Calculated properties

Sr + Tl system (two neutral atoms in free space), lowest electronic state found, unrestricted calculation
functional: scalar-relativistic r2SCAN
⟨S^2⟩ at 2.4 Å separation: 3.76
⟨S^2⟩ at 2.6 Å separation: 3.76
⟨S^2⟩ at 2.8 Å separation: 3.76
⟨S^2⟩ at 3 Å separation: 1.09

Na + Si system (two neutral atoms in free space), lowest electronic state found, unrestricted calculation
functional: scalar-relativistic r2SCAN
⟨S^2⟩ at 1.4 Å separation: 3.75
⟨S^2⟩ at 1.5 Å separation: 3.75
⟨S^2⟩ at 1.6 Å separation: 3.75
⟨S^2⟩ at 1.8 Å separation: 3.75
⟨S^2⟩ at 2 Å separation: 3.75
⟨S^2⟩ at 2.2 Å separation: 3.75

H + Sb system (two neutral atoms in free space), lowest electronic state found, unrestricted calculation
functional: scalar-relativistic r2SCAN
⟨S^2⟩ at 0.05 Å separation: 2.01
⟨S^2⟩ at 0.07 Å separation: 2.01
⟨S^2⟩ at 0.1 Å separation: 2.01
⟨S^2⟩ at 0.125 Å separation: 2.01
⟨S^2⟩ at 0.15 Å separation: 2.01
⟨S^2⟩ at 0.2 Å separation: 2.01

Fe + Bi system (two neutral atoms in free space), lowest electronic state found, unrestricted calculation
functional: scalar-relativistic r2SCAN
⟨S^2⟩ at 1.4 Å separation: 3.90
⟨S^2⟩ at 1.5 Å separation: 3.89
⟨S^2⟩ at 1.6 Å separation: 1.14
⟨S^2⟩ at 1.8 Å separation: 1.45
⟨S^2⟩ at 2 Å separation: 8.85
⟨S^2⟩ at 2.2 Å separation: 8.86

an isolated pair of neutral In and Tl atoms, lowest electronic state found, spin-unrestricted
functional: scalar-relativistic r2SCAN
⟨S^2⟩ at 1.5 Å separation: 2.01
⟨S^2⟩ at 1.6 Å separation: 2.01
⟨S^2⟩ at 1.8 Å separation: 2.01
⟨S^2⟩ at 2 Å separation: 2.01
⟨S^2⟩ at 2.2 Å separation: 2.01
⟨S^2⟩ at 2.4 Å separation: 2.01

Mn + Pt system (two neutral atoms in free space), lowest electronic state found, unrestricted calculation
functional: scalar-relativistic r2SCAN
⟨S^2⟩ at 0.3 Å separation: 0.76
⟨S^2⟩ at 0.35 Å separation: 0.75
⟨S^2⟩ at 0.4 Å separation: 3.76
⟨S^2⟩ at 0.45 Å separation: 3.76
⟨S^2⟩ at 0.5 Å separation: 3.76
⟨S^2⟩ at 0.6 Å separation: 3.76

an isolated pair of neutral Ni and Y atoms, lowest electronic state found, spin-unrestricted
functional: scalar-relativistic r2SCAN
⟨S^2⟩ at 0.25 Å separation: 0.75
⟨S^2⟩ at 0.3 Å separation: 0.76
⟨S^2⟩ at 0.35 Å separation: 0.76
⟨S^2⟩ at 0.4 Å separation: 0.76
⟨S^2⟩ at 0.45 Å separation: 0.75
⟨S^2⟩ at 0.5 Å separation: 0.75

Ni + Ga system (two neutral atoms in free space), lowest electronic state found, unrestricted calculation
functional: scalar-relativistic r2SCAN
⟨S^2⟩ at 0.25 Å separation: 0.78
⟨S^2⟩ at 0.3 Å separation: 3.75
⟨S^2⟩ at 0.35 Å separation: 0.75
⟨S^2⟩ at 0.4 Å separation: 0.76
⟨S^2⟩ at 0.45 Å separation: 0.76
⟨S^2⟩ at 0.5 Å separation: 0.76

Co + I system (two neutral atoms in free space), lowest electronic state found, unrestricted calculation
functional: scalar-relativistic r2SCAN
⟨S^2⟩ at 0.3 Å separation: 0.00
⟨S^2⟩ at 0.35 Å separation: 1.00
⟨S^2⟩ at 0.4 Å separation: 2.01
⟨S^2⟩ at 0.45 Å separation: 0.00
⟨S^2⟩ at 0.5 Å separation: 0.00
⟨S^2⟩ at 0.6 Å separation: 0.00

Zn + Ga system (two neutral atoms in free space), lowest electronic state found, unrestricted calculation
functional: scalar-relativistic r2SCAN
⟨S^2⟩ at 0.25 Å separation: 0.75
⟨S^2⟩ at 0.3 Å separation: 0.75
⟨S^2⟩ at 0.35 Å separation: 3.75
⟨S^2⟩ at 0.4 Å separation: 3.75
⟨S^2⟩ at 0.45 Å separation: 0.75
⟨S^2⟩ at 0.5 Å separation: 3.75

K + Mn system (two neutral atoms in free space), lowest electronic state found, unrestricted calculation
functional: scalar-relativistic r2SCAN
⟨S^2⟩ at 3 Å separation: 6.66
⟨S^2⟩ at 3.25 Å separation: 12.03

Sr + Mo system (two neutral atoms in free space), lowest electronic state found, unrestricted calculation
functional: scalar-relativistic r2SCAN
⟨S^2⟩ at 2.4 Å separation: 6.50
⟨S^2⟩ at 2.6 Å separation: 6.65
⟨S^2⟩ at 2.8 Å separation: 12.03
⟨S^2⟩ at 3 Å separation: 12.03

Sn + I system (two neutral atoms in free space), lowest electronic state found, unrestricted calculation
functional: scalar-relativistic r2SCAN
⟨S^2⟩ at 1.4 Å separation: 0.76
⟨S^2⟩ at 1.5 Å separation: 0.76
⟨S^2⟩ at 1.6 Å separation: 0.76
⟨S^2⟩ at 1.8 Å separation: 0.76
⟨S^2⟩ at 2 Å separation: 0.76
⟨S^2⟩ at 2.2 Å separation: 0.76

Ar + Bi system (two neutral atoms in free space), lowest electronic state found, unrestricted calculation
functional: scalar-relativistic r2SCAN
⟨S^2⟩ at 0.3 Å separation: 0.76
⟨S^2⟩ at 0.35 Å separation: 0.76
⟨S^2⟩ at 0.4 Å separation: 0.76
⟨S^2⟩ at 0.45 Å separation: 0.76
⟨S^2⟩ at 0.5 Å separation: 3.76
⟨S^2⟩ at 0.6 Å separation: 3.76

N + I system (two neutral atoms in free space), lowest electronic state found, unrestricted calculation
functional: scalar-relativistic r2SCAN
⟨S^2⟩ at 1.8 Å separation: 2.02
⟨S^2⟩ at 2 Å separation: 2.02

an isolated pair of neutral Ba atoms, lowest electronic state found, spin-unrestricted
functional: scalar-relativistic r2SCAN
⟨S^2⟩ at 0.35 Å separation: 1.01
⟨S^2⟩ at 0.4 Å separation: 2.00
⟨S^2⟩ at 0.45 Å separation: 2.00
⟨S^2⟩ at 0.5 Å separation: 0.00
⟨S^2⟩ at 0.6 Å separation: 0.00
⟨S^2⟩ at 0.7 Å separation: 1.00